First-principles data

Compound	Case	Theory	Remark	Lattice parameter a [Å]	Unit-cell dimension b [Å]	c-axis length [Å]	Volume per formula unit [Å^3]	Maximum lattice angle deviation from 90° [deg]
Ga-doped rutile TiO$_2$ with 4 Ga replacing Ti and 2 O vacancies per 8 formula units	stress-free P1 cell, most stable atomic arrangement found, axes from the ideal rutile unit cell (a ≤ b)	DFT (LDA)	not checked against measurements; the rutile cell is probably only metastable	4.485	4.560	2.981	30.48	0.7